Calculated properties

A bismuth dopant on a tellurium site (site 1 of 2) in ordered HgS$_{0.4}$Te$_{0.6}$ (F222, No. 22) (1 of 9 replaced) was studied in DFT-PBEsol, where its substitution energy E$_{sub}$ equals 1.11 eV.
Within r²SCAN+rVV10, a tin dopant on an aluminum site (site 3 of 3) in Ca$_2$Ag$_4$Al$_5$ (Fmmm, No. 69) (1 of 15 replaced) is found to have an average DOS within approximately ±0.4 eV of the Fermi level of 0.296 states/eV per atom.
La$_2$RuPd(110) (Fm-3m, No. 225) (7.5-Å-thick slab) was studied in r²SCAN+SOC, where its average DOS within approximately ±0.2 eV of the Fermi level equals 0.760 states/eV per atom.
Within DFT-r2SCAN, a (110) thin film of W$_5$As$_4$ (~14 Å thick, outermost As replaced by Sb) is found to have an average DOS within approximately ±0.2 eV of the Fermi level of 0.473 states/eV per atom.
Within PET-MAD-S 1.6 (machine-learned potential), Ba6Pt2Au (P-31m) is found to have an enthalpy of formation of -0.67 eV/atom.
A neutral palladium-on-magnesium antisite defect in Mg$_2$Pd$_3$As$_2$ (C2/m, No. 12) (28-atom simulation cell) was studied in DFT-HSE06, where its average DOS within approximately ±0.4 eV of the Fermi level equals 0.299 states/eV per atom.
Ti$_6$In$_2$N(111) (Fm-3m, No. 225) (4.8-Å-thick slab) was studied in DFT-PBEsol, where its work function Φ equals 4.59 eV.
The (10-10) surface of ZrNi3Ge2 (P63/mmc) (3.4 Å film) was studied in DFT-HSE06, where its work function Φ equals 4.50 eV.
ordered Ba$_{0.5}$Ca$_{0.5}$Au (P4/mmm, No. 123) was studied in DFT-r2SCAN, where its average DOS within approximately ±0.2 eV of the Fermi level equals 0.667 states/eV per atom and its mean Fermi velocity ⟨v$_F$⟩ equals 5.304 10⁵ m/s.
A neutral vacancy on the cobalt sublattice in Fe$_2$CoSnN (P4/mmm, No. 123) (30-atom simulation cell) was studied in r²SCAN+rVV10, where its average DOS within approximately ±0.4 eV of the Fermi level equals 0.616 states/eV per atom, its spin polarization near the Fermi level equals -34.10 %, its total magnetic moment per cell equals 30.02 μB and its maximum atom-resolved spin moment equals 2.307 μB.
MgPt$_4$Pd$_4$ (I4/mmm, No. 139) was studied in DFT-HSE06, where its V/N equals 15.0 Å^3/atom.
Within DFT-PBEsol, a neutral vacancy on the selenium sublattice in a sheet of SiSbSe$_3$ (30-atom simulation cell) is found to have a calculated widest gap in the density of states around E$_F$ of 0.672 eV and a calculated ε(lowest unoccupied) − ε(highest occupied) of 0.672 eV.
Within DFT-HSE06, Be$_4$SbAsN$_6$ (Cm, No. 8) is found to have a m$_e$* of 0.43 m0.
A neutral vacancy on the selenium sublattice in Cd$_4$MnSe$_4$Te (I-4, No. 82) (30-atom cell, chemical potentials of the pure elements) was studied in vdW-DF2 (remark: doubtful: it includes the strain energy of another functional's geometry), where its ΔE$_f$ equals 1.75 eV.
A neutral Ag vacancy in Co2AuAgSn4 (P2/m) (32-atom cell) was studied in DFT (LDA), where its average DOS within approximately ±0.4 eV of the Fermi level equals 0.717 states/eV per atom.
Within r²SCAN+rVV10, Cs$_2$CuAuBr$_6$(100) (I4/mmm, No. 139) (15.1-Å-thick slab) is found to have an ionization potential (IP) of 6.03 eV.